With r2SCAN+rVV10 shifted to the HSE06 gap, we obtain for Ra2ZnP2 (space group #72) a refractive index at 589 nm (along a) of 3.40, a refractive index at 589 nm (along b) of 3.48 and a refractive index at 589 nm (along c) of 3.76.
With r2SCAN shifted to the HSE06 gap, we obtain for Ho6WO12 (space group #148) a refractive index at 589 nm (across c) of 2.08 and a refractive index at 589 nm (along c) of 2.04.
Calculations on Mg3As2 (space group #137) with r2SCAN shifted to the HSE06 gap yield a refractive index at 589 nm (across c) of 3.03 and a refractive index at 589 nm (along c) of 3.01.
With r2SCAN+rVV10 shifted to the HSE06 gap, we obtain for AgAl2Te3I (space group #8) a refractive index at 589 nm (at 28° from a) of 2.72, a refractive index at 589 nm (at 37° from c) of 2.74 and a refractive index at 589 nm (along b) of 2.76.
Calculations on C7H5CuN5O3 (space group P-1) with r2SCAN+rVV10 shifted to the HSE06 gap yield a refractive index at 589 nm (at 22° from c) of 1.47, a refractive index at 589 nm (at 47° from a) of 1.75 and a refractive index at 589 nm (at 35° from b) of 2.02.
With r2SCAN shifted to the HSE06 gap, we obtain for NaLi3V4O12 (space group C2) a refractive index at 589 nm (at 9° from c) of 1.94, a refractive index at 589 nm (along b) of 2.06 and a refractive index at 589 nm (nearly perpendicular to the bc plane) of 2.08.
With r2SCAN shifted to the HSE06 gap, we obtain for Nd2Cu(SO4)2(TeO3)2 (space group #2) a refractive index at 589 nm (at 35° from c) of 1.73, a refractive index at 589 nm (at 59° from b) of 1.80 and a refractive index at 589 nm (at 14° from a) of 1.82.
Calculations on Pd2Te3 (space group #59) with r2SCAN+rVV10 shifted to the HSE06 gap yield a refractive index at 589 nm (along a) of 4.16, a refractive index at 589 nm (along b) of 4.70 and a refractive index at 589 nm (along c) of 3.71.
Calculations on alpha-Li3Fe2(PO4)3 with r2SCAN+U shifted to the HSE06 gap yield a refractive index at 589 nm (perpendicular to the bc plane) of 1.75, a refractive index at 589 nm (along b) of 1.76 and a refractive index at 589 nm (along c) of 1.77.
Calculations on K2YNb5O15 (space group #65) with r2SCAN shifted to the HSE06 gap yield a refractive index at 589 nm (along a) of 2.37, a refractive index at 589 nm (along b) of 2.22 and a refractive index at 589 nm (along c) of 2.30.
Calculations on C12H30O24Sm2 (space group #2) with r2SCAN+rVV10 shifted to the HSE06 gap yield a refractive index at 589 nm (at 29° from b) of 1.54, a refractive index at 589 nm (at 41° from c) of 1.59 and a refractive index at 589 nm (at 37° from a) of 1.70.
Calculations on Tl2TeAt4 (space group #139) with r2SCAN shifted to the HSE06 gap+SOC yield a refractive index at 589 nm (across c) of 4.45 and a refractive index at 589 nm (along c) of 2.84.
With r2SCAN+U+rVV10 shifted to the HSE06 gap, we obtain for MgNi3F8 (space group #166) a refractive index at 589 nm (across c) of 1.55 and a refractive index at 589 nm (along c) of 1.48.
Calculations on CaZnCl4 (space group #88) with r2SCAN shifted to the HSE06 gap yield a refractive index at 589 nm (across c) of 1.82 and a refractive index at 589 nm (along c) of 1.79.
With r2SCAN+rVV10 shifted to the HSE06 gap, we obtain for 1T-ZrSe2 (space group P-3m1) a refractive index at 589 nm (across c) of 4.85 and a refractive index at 589 nm (along c) of 4.02.
Calculations on CAs2O5 (space group #1) with r2SCAN+rVV10 shifted to the HSE06 gap yield a refractive index at 589 nm (at 38° from a) of 1.76, a refractive index at 589 nm (at 20° from b) of 1.86 and a refractive index at 589 nm (at 54° from c) of 1.93.
With r2SCAN shifted to the HSE06 gap, we obtain for Ag2Cr3TaS8 (space group #1) a refractive index at 589 nm (perpendicular to the ab plane) of 3.10, a refractive index at 589 nm (at 12° from b) of 3.67 and a refractive index at 589 nm (at 12° from a) of 3.73.
With r2SCAN+rVV10 shifted to the HSE06 gap, we obtain for K2HgGeSe4 (space group #121) a refractive index at 589 nm (across c) of 2.53 and a refractive index at 589 nm (along c) of 2.87.
With r2SCAN+U shifted to the HSE06 gap, we obtain for FeAs2O6 (space group #12) a refractive index at 589 nm (at 11° from c) of 1.94, a refractive index at 589 nm (along b) of 2.02 and a refractive index at 589 nm (at 11° from a) of 2.02.
With r2SCAN+rVV10 shifted to the HSE06 gap, we obtain for Cs2TiBr2F4 (space group #139) a refractive index at 589 nm (across c) of 1.69 and a refractive index at 589 nm (along c) of 1.91.
Calculations on C6H5Ag2ClO5S (space group P21/c) with r2SCAN+rVV10 shifted to the HSE06 gap yield a refractive index at 589 nm (along b) of 1.83, a refractive index at 589 nm (at 22° from a) of 1.88 and a refractive index at 589 nm (at 33° from c) of 2.05.
With r2SCAN shifted to the HSE06 gap, we obtain for Na2MgSn2S6 (space group #12) a refractive index at 589 nm (perpendicular to the ab plane) of 2.32, a refractive index at 589 nm (along b) of 2.50 and a refractive index at 589 nm (along a) of 2.51.
Calculations on NaAcBe2H8 (space group #147) with r2SCAN shifted to the HSE06 gap yield a refractive index at 589 nm (across c) of 1.87 and a refractive index at 589 nm (along c) of 1.85.
Calculations on C4H10N4O2 (space group #2) with r2SCAN+rVV10 shifted to the HSE06 gap yield a refractive index at 589 nm (at 50° from c) of 1.56, a refractive index at 589 nm (at 52° from c) of 1.60 and a refractive index at 589 nm (at 34° from b) of 1.71.
With r2SCAN+rVV10 shifted to the HSE06 gap, we obtain for KOsH2Br8 (space group P-1) a refractive index at 589 nm (at 24° from a) of 2.32, a refractive index at 589 nm (at 36° from b) of 2.26 and a refractive index at 589 nm (nearly perpendicular to the ab plane) of 2.47.
With r2SCAN shifted to the HSE06 gap, we obtain for Ca2AlNbO6 (space group #12) a refractive index at 589 nm (along b) of 2.07, a refractive index at 589 nm (at 11° from a) of 2.08 and a refractive index at 589 nm (at 24° from c) of 2.09.
Calculations on K2NaFeO3 (space group #67) with r2SCAN+U shifted to the HSE06 gap yield a refractive index at 589 nm (along a) of 1.80, a refractive index at 589 nm (along b) of 1.81 and a refractive index at 589 nm (along c) of 1.78.
With r2SCAN shifted to the HSE06 gap, we obtain for Cu(IO3)2 (space group #4) a refractive index at 589 nm (along b) of 1.90, a refractive index at 589 nm (at 30° from c) of 2.08 and a refractive index at 589 nm (at 37° from a) of 2.13. When it is measured, the refractive index is 1.88 (α, single crystal, at 589 nm, least principal value).
Calculations on LaIn2PuTe4 (space group P2/m) with r2SCAN+rVV10 shifted to the HSE06 gap yield a refractive index at 589 nm (along b) of 3.71, a refractive index at 589 nm (perpendicular to the ab plane) of 3.77 and a refractive index at 589 nm (along a) of 3.87.
Calculations on Sr6La4Zn3Ru2O20 (space group #1) with r2SCAN shifted to the HSE06 gap yield a refractive index at 589 nm (at 29° from b) of 2.24, a refractive index at 589 nm (at 9° from a) of 2.27 and a refractive index at 589 nm (at 24° from c) of 2.29.
Calculations on Ag2Cu2TeO6 (space group #12) with r2SCAN shifted to the HSE06 gap yield a refractive index at 589 nm (at 25° from c) of 2.16, a refractive index at 589 nm (at 31° from a) of 2.25 and a refractive index at 589 nm (along b) of 2.51.
Calculations on CuSeO4 (space group #15) with r2SCAN shifted to the HSE06 gap yield a refractive index at 589 nm (along b) of 1.70, a refractive index at 589 nm (at 41° from c) of 1.79 and a refractive index at 589 nm (at 35° from a) of 1.84.